- Ge3≡Ge• dangling bond near the HfO2/Ge(001) interface, 0.6 Å into the Ge from interface 1, the upper (001) face of Ge against HfO2, total charge +1, reaction: Ge-H → bare Ge + H in a nearby bond: r²SCAN (remark: one path at one site in one model; an end point may not be fully relaxed; not checked against measurements) energy of the final state relative to the neutral passivated site alone and a hole at the valence edge of Ge 1.68 eV